Computed values

Calculations on RuFe<sub>3</sub>Al<sub>4</sub> (P4/mmm, No. 123) with DFT (PBEsol) yield a magnetic moment of 0.3 μB per atom. Calculations on LuBiH2O2S2 (Pm) with DFT (PBEsol) yield a formation energy of -1.4 eV per atom. Calculations on ZnHg<sub>3</sub>P<sub>8</sub> (C2/m, No. 12) (+1.5% biaxial strain in the (100) plane) with HSE06+D3(BJ) (remark: doubtful: a label or description may not fit the structure that was computed) yield a density of states within about 0.4 eV of the Fermi level of 0.126 states/eV per atom. With DFT (PBEsol), we obtain for BaLi<sub>2</sub>GeS<sub>4</sub> (I-42m, No. 121) a volume of 22 Å³ per atom. Calculations on RhCo<sub>3</sub>Ni<sub>2</sub> (Amm2, No. 38) with DFT (r2SCAN) yield a magnetic moment of 1.3 μB per atom. Calculations on Mg<sub>6</sub>MnO<sub>8</sub> (Fm-3m, No. 225) with DFT (r2SCAN) yield a volume of 10 Å³ per atom. With DFT (r2SCAN), we obtain for Hf<sub>4</sub>MoSi<sub>3</sub>C<sub>8</sub> (P3m1, No. 156) a formation energy of -0.1 eV per atom. Calculations on Cu<sub>2</sub>HgGeSeTe<sub>3</sub> (Cm, No. 8) (+1.2% biaxial strain in the (001) plane) with DFT (PBEsol) yield a volume of 27 Å³ per atom.